Simulation summary

Mo(110), with half a layer of O in threefold hollows (2×1), N atom (bonded to 2 C and Hf, and to 2 Mo of the surface) of intact adsorbed Hf(NMe2)4, coverage 0.89 per nm²
functional: PBEsol ΔSCF on r2SCAN+rVV10 geometries
remark: not checked against measurements; partly dissociated, with a bond stretched by over 18%; at best metastable, as a reacted form is lower
BE(N 1s) + Φ(adsorbate-free surface) − BE(N 1s, N bonded to 2 C and Hf in Hf(NMe2)4 gas): 0.64 eV

carborundum (P63mc, hexagonal), γ-line for a rigid shift of 1/3[1-100] on the (0001) plane, 6H polytype, in the glide set, with 10×10²⁰ free electrons per cm³
functional: DFT (r2SCAN)
remark: not checked against measurements
unstable stacking fault energy γ_usf with relaxation only normal to the slip plane: 3038 mJ/m²
position of the unstable stacking fault as a fraction of the slip vector (normal relaxation only): 0.5
ideal shear strength (atoms relaxed only normal to the slip plane): 54.34 GPa
generalized stacking fault energy (GSFE) at the end of the slip path, relaxed only normal to the fault plane: -23.4 mJ/m²